Calculated properties

- wet-etch step in which HCl in water breaks the Si-O bond of the SiO₂ cluster model Si(OSiH₃)F₂-OSiH₃, 3 further explicit waters, etchant at 1 mol/L, its parts already together, an alternative to the lowest path found, direct path with no adduct: ωB97M-V/SMD//B3LYP-D4 (remark: this method missed its lab check) maximum Gibbs energy rise from the reactants or any minimum to a later transition state at 25 °C 91.4 kJ/mol
- HfO2 (space group Pca21), Ti on Hf's site, in its lowest form at each charge: DD-r2SCAN (remark: not checked against measurements) V_rel (q = -1, E_F = VBM) -1.0 Å³, charge-state -1 relaxation volume, Fermi level pinned to the conduction band edge -2.8 Å³
- dissociation of adsorbed Ru(C₂H₅) into Ru* and C₂H₅* on Ru(0001): RPBE//rev-vdW-DF2 transition-state energy relative to the adsorbed reactant 0.91 eV
- gas-phase ion-pair formation e⁻ + MoCl4(OiPr) → MoCl3(OiPr)⁺ + Cl⁻ + e⁻: PBE0-D3(BJ)//ωB97X-D3(BJ) (remark: not checked against measurements) thermochemical reaction threshold ΔE(0 K) 6.72 eV
- rupture of the Si–N linkage of Si(NH₂)₃-NH₂, a molecular model of silicon nitride, by HF together with acetic acid in aqueous medium, 3 further explicit waters, etchant at 1 mol/L, its parts already together, an alternative to the lowest path found, associative path: PBE0-D3(BJ)/SMD//B3LYP-D4 (remark: this method missed its lab check; ωB97M-V's Si-N barriers are far below those from measured etch rates) maximum Gibbs energy rise from the reactants or any minimum to a later transition state at 25 °C 41.4 kJ/mol
- amorphous Ga₂O₃, Ga atom (bonded to 4 O; 3.91 Å from the defect) at an O vacancy (charge 0; the missing O was bonded to 3 Ga; nearest metals Ga at 1.7 Å, Ga at 1.9 Å, Ga at 3.1 Å, Ga at 3.2 Å and Ga at 3.7 Å): LAK on r2SCAN geometries (remark: such values missed their lab check; a learned potential made the glass; includes a lasting rearrangement of the glass) C_Q(⁷¹Ga) 27.5 MHz
- 3C-SiC (F-43m) with Ge on 6.25% of the C sites (3.0×10²¹ cm⁻³), periodic array of neutral dopants, at the undoped r2SCAN lattice, no spin-orbit coupling: r2SCAN (remark: not checked against measurements; the conduction band edge is ill-defined) change in energy on doping of the lowest level arising from the conduction band edge splitting -0.441 eV, spectral weight of the lowest level of the split conduction band edge 31 %, shift of the second-lowest split CBM level upon doping 0.118 eV, spectral weight (split conduction band edge, 2nd-lowest level) 65 %
- amorphous In-Ga-Zn-O (In:Ga:Zn = 2:1:1), O vacancy (charge +1; the missing O was bonded to 1 In, 1 Ga and 1 Zn; nearest metals Ga at 1.7 Å, In at 1.9 Å, Zn at 2.0 Å, Ga at 3.2 Å and Zn at 3.5 Å): HSE06 (remark: not checked against measurements; a learned potential made the glass) excess energy over the mean of the next higher and next lower charge states (positive means never the ground state) 1.27 eV
- Mo(110) (clean surface), bis(tert-butylimido)bis(dimethylamido)molybdenum adsorbed on a full inhibitor layer of trimethoxy(propyl)silane (bound by Si(nPr)(OMe)3 → SiC5H13O2* + CH2O* + ½ H2; 2.0 per nm²), less one molecule per cell,, 1.54 nm² cell: optB88-vdW//r2SCAN+rVV10 (remark: not checked against measurements; it binds more strongly between the inhibitors) non-dissociative adsorption energy (negative if bound) -1.45 eV
- β-Ga₂O₃ (space group C2/m) doped with 1.6×10²¹ cm⁻³ Al (4.17% substitution on the Ga sublattice), periodic array of neutral dopants, site beside 6 O, at the undoped r2SCAN lattice, site symmetry m, no spin-orbit coupling: r2SCAN (remark: not checked against measurements; another form is close in energy, and other methods may prefer it) rms electron–defect scattering matrix element of the dopant multiplied by supercell volume Ω, for q = 0.67 Å⁻¹ at 1.21 eV from the conduction band edge 21 eV Å³
- amorphous Si₃N₄ film surface with NH₂ and NH site densities of 4.3 and 4.3 nm⁻², respectively, reaction [CHO2]* + HfCl4 → Cl* + [CHO2]HfCl3 at a full inhibitor layer of HCOOH (bound by HCOOH + NH2* → CHO2* + NH3; 4.3 per nm²), less one molecule per cell,, 1.16 nm² cell, gas at 10 Pa: transition-state theory on HSE06-D3(BJ)//r2SCAN+rVV10 (remark: not checked against measurements; its edge-sharing tetrahedra may be unusually reactive; one patch of a glass that a learned potential made; the slab has a lower form; with estimated vibrations) Arrhenius activation energy for desorption of the gaseous product at 250 °C 1.31 eV, log10 k in s⁻¹ for the product desorption step at 250 °C 6.2
- wurtzite AlN with Ga on 8.33% of the cation sites and Y on 8.33% of the cation sites, stress-free, one quasi-random Al40Ga4Y4N48 cell: r2SCAN+rVV10 (remark: this method missed its lab check) kt² 7.5 %
- the fcc Ir(111) / 6.9 C atoms per nm² / fcc Ir(111) junction, listed from the bottom up, close-packed rows parallel, the two leads aligned: PBEsol with spin–orbit coupling + Landauer transport (remark: the same calculation in r2SCAN missed its lab check on sharp joins of pure metals; an idealized interface) area-normalized resistance 0.648 fΩ m², mean electron reflectivity 54.0 %, Landauer conductance per unit area 0.8332 ×10¹⁵ S/m²
- the gas-phase reaction HfCp2(NEtMe)2 → HfCp2(NEtMe) + NEtMe: PBE0-D3(BJ) interatomic distance from hafnium to the nitrogen atom of the leaving ligand in the reactant 2.077 Å, Σ(Wiberg-Mayer bond orders) to the leaving ligand 0.93, relaxed force constant of the breaking bond 250 N/m, net Bader charge on the leaving group in the reactant -0.60 e, D_e (frozen fragment geometries) 364 kJ/mol
- aluminium nitride, silicon-on-nitrogen substitution, charge +2, spin 3/2, about C3v symmetry, nucleus: N with 4 Al at 1.84 to 1.90 Å, 3.39 Å from the atom with the most spin, mean of 3 alike: r2SCAN on HSE06 geometries (remark: in a test radical the isotropic part was over 25% off the all-electron value) isotropic hyperfine parameter A_iso of ¹⁴N 2.41 MHz, dipolar hyperfine coupling T of ¹⁴N (A∥ = A_iso + 2T) 0.87 MHz
- reaction CH2C* → CH2* + C* on Ni/Si-terminated NiSi(010) (axes b < a < c): RPBE//rev-vdW-DF2 transition-state energy relative to the adsorbed reactant 1.91 eV